DFT results

formula  symmetry  system  theory  calculated smallest direct gap [eV]
(010) SSe2Te2Zn5 surface  No. 8  d_slab = 8.2 Å  HISS  3.202
B5P2AsSb2  Imm2  (010) surface, 6.8 Å film  HSE06  1.304
Br3ClMgRb2  No. 71  -  r2SCAN  4.978
Ga6PAs5  C2  (100) surface, 17.9 Å film  r2SCAN+SOC  1.162
CdGeO3 perovskite  -  -  HSE06  2.989
(010) Cl3CsK2 surface  No. 71  d_slab = 6.6 Å  HSE06  5.928
(010) Pb4SSnTe4 surface  No. 8  d_slab = 6.9 Å  HSE06  0.628
BrTe2ThTl  No. 11  -  r2SCAN+SOC  1.803
NaBTiO4  I-4  (100) surface, 12.3 Å film  HISS  3.054
(11-20) As4BGa2In surface  No. 160  d_slab = 9.8 Å  r2SCAN+D3(BJ)  0.899
(11-20) Al4AsGaSb4 surface  No. 160  d_slab = 8.6 Å  HISS  2.004
CaBi2O4  Fdd2  (010) surface, 11.9 Å film  HSE06  3.405